We ran r²SCAN on an In atom (with a share of the trapped electrons; neighbours O at 2.20, 2.23 and 2.25 Å; nearest metal Zn at 2.69 Å; 4.03 Å from the defect) at interstitial H (charge -1; as a hydroxyl; nearest metals Zn at 2.5 Å, Ga at 2.8 Å, In at 2.9 Å, Zn at 3.0 Å and Ga at 3.1 Å) in InGaZnO₄ quenched into the amorphous state at 270 K ps⁻¹ (remark: a learned potential made the glass; metals trap two of the electrons, and in HSE06 such forms are almost never as stable as charge +1; includes a lasting rearrangement of the glass) and found that its s-electron gain inside the atomic sphere vs. the same atom with no defect is 0.27.